Within PBEsol, tetragonal intermetallic WRuNi2 (space group P4/mmm, tetragonal) is found to have a lowest optical phonon at the zone centre (negative if imaginary) of 135.7 cm⁻¹, a resistivity from phonons at 300 K (in the basal plane) of 19.93 μΩ cm, a resistivity from phonons at 300 K (along c) of 18.65 μΩ cm, an electron-phonon coupling constant λ of 0.313 and an electrons' mean free path at 300 K of 7.826 nm.